First-principles data

r2SCAN+rVV10 run on RaPdHgIn₂ (No. 107) finished: V/N = 27 Å³/atom
r2SCAN+rVV10 run on Ag₃TeCl (No. 146) finished: V/N = 24 Å³/atom
DFT-PBEsol run on yttrium barium copper oxide (No. 47) finished: net magnetization = 0.0 μB/atom
r2SCAN+rVV10 run on CsRbCu2Se2 (P21/m) finished: volumetric mass density = 4.15 g/cm3, energy above the convex hull of competing phases = 4 meV atom⁻¹, cohesive energy = 3.35 eV per atom
DFT-PBEsol run on KScSe2 (R-3m) finished: ε_inf = 6.73, wavenumber of the lowest optical phonon at the Γ point = 107 1/cm, highest optical phonon frequency for q → 0 including the nonanalytic term = 290 1/cm, static birefringence Δn(0) = 1.42, lowest IR-active phonon frequency = 107 1/cm
r2SCAN+rVV10 run on zincospiroffite (Zn₂Te₃O₈) finished: maximum Brillouin figure of merit n⁷p²/(ρv) = 400.6 10⁻⁹ m² s/kg, pressure coefficient of the mean refractive index = 13.76 10⁻³ per GPa, maximum stress-optic coefficient = 12.62 per TPa, highest AO figure of merit for longitudinal acoustic waves = 14.9 10⁻¹⁵ s³/kg
DFT (r2SCAN) run on LuRuB2 (Pnma) finished: volumetric mass density = 10.42 g/cm3, energy above the convex hull of competing phases = -13 meV atom⁻¹, cohesive energy = 6.46 eV per atom, DOS(E_F) = 0.58 per eV per atom
DFT (r2SCAN) run on Ti₂CH₂ (No. 164) finished: inverse absorption coefficient α⁻¹ at 30.4 nm from time-dependent density functional theory = 12.2 nm, inverse absorption coefficient α⁻¹ at 58.4 nm from time-dependent density functional theory = 9.2 nm, R(30.4 nm) from TDDFT = 0.97 %, R(58.4 nm) from TDDFT = 21.0 %